ordered InSe$_{0.5}$S$_{0.5}$, 2D slab; PBE+D3(BJ); calculated smallest direct gap: 1.809 eV
molybdenum ditelluride, 2D slab; r2SCAN+rVV10; calculated smallest direct gap: 1.282 eV
molybdenum diselenide, 2D slab, parallel bilayer, Se-on-Se stacking; PBE+D3(BJ); calculated smallest direct gap: 1.536 eV
SnSSe, 2D slab, double layer, interlayer rotation 180°, S at the Se top site; HSE03; calculated smallest direct gap: 1.569 eV